Calculations on ordered Hf0.25Ti0.75 (P4/mmm) with DFT (PBE) yield a lattice constant a of 2.999 Å, a lattice constant c of 8.314 Å, a density of 7.155 g/cm³, a mean distance to the nearest neighbour of 2.924 Å and a shortest distance between two atoms of 2.899 Å.
Calculations on TlPb (R-3m) with DFT-LDA yield a lattice constant a of 3.428 Å and a lattice constant c of 16.64 Å.
Calculations on Sb substituting for Se (next to 3 W) in TaWSe4 (P-6m2) (biaxial ε∥ = +0.5% on (0001), doping level 1/16) with PBE+D3(BJ) yield a lattice constant a of 3.380 Å, a lattice constant c of 12.34 Å, a mean distance from the doped site to its 3 nearest neighbours of 2.740 Å and a change in volume per atom of -1.353 %.
With rev-vdW-DF2, we obtain for WMoSeTe3 (P3m1) a lattice constant a of 3.487 Å and a lattice constant c of 13.83 Å.
Calculations on Bi substituting for Ta in a sheet of TaS2 (under +4% of biaxial strain in its plane, 1 in 12) with DFT (PBE) yield a lattice constant a of 3.475 Å, a height between the outermost atoms of 3.145 Å, a mean distance from the doped site to its 6 nearest neighbours of 2.809 Å and a change in area per atom of 0.000 %.
Calculations on N substituting for S in 1T-hafnium disulfide (site fraction 1/18) with r2SCAN+D3(BJ) yield a lattice constant a of 3.616 Å, a lattice constant c of 5.763 Å, a mean distance from the doped site to its 3 nearest neighbours of 2.041 Å and a change in volume per atom of -2.720 %.
With DFT (PBE), we obtain for Ge substituting for Ga in InGaO3 (R32) (doped with 25% germanium) a lattice constant a of 5.386 Å, a lattice constant c of 14.16 Å, a mean distance from the doped site to its 6 nearest neighbours of 2.002 Å and a change in volume per atom of 1.806 %.
With DFT (PBEsol), we obtain for Pt substituting for Cr in NaCrSe2 (R-3m) (doped with 14.3% platinum) a lattice constant a of 3.731 Å, a lattice constant c of 20.27 Å, a mean distance from the doped site to its 6 nearest neighbours of 2.542 Å and a change in volume per atom of 0.876 %.
With DFT (PBEsol), we obtain for Zn3Ti2Ge3 (C2/m) a lattice constant a of 9.404 Å, a lattice constant b of 3.703 Å and a lattice constant c of 7.449 Å.
Calculations on Bi substituting for Si (next to 5 Si, 1 Ta and 4 W) in TaW3Si8 (Fmmm) (site fraction 1/16) with DFT (PBE) yield a lattice constant a of 6.575 Å, a lattice constant b of 6.568 Å, a lattice constant c of 16.11 Å, a mean distance from the doped site to its 10 nearest neighbours of 2.785 Å and a change in volume per atom of 4.115 %.
With r2SCAN meta-GGA, we obtain for Sc substituting for Zr (site 1 of 2) in HfZr2TiSi4 (Pm) (site fraction 1/8) a lattice constant a of 5.227 Å, a lattice constant b of 3.742 Å, a lattice constant c of 6.870 Å, a mean distance from the doped site to its 7 nearest neighbours of 2.723 Å and a change in volume per atom of -0.010 %.
Calculations on Mn substituting for Ta in HfTa2C3 (P-3m1) (site fraction 1/8) with DFT (PBE) yield a lattice constant a of 3.193 Å, a lattice constant c of 7.776 Å, a mean distance from the doped site to its 6 nearest neighbours of 2.229 Å and a change in volume per atom of -1.509 %.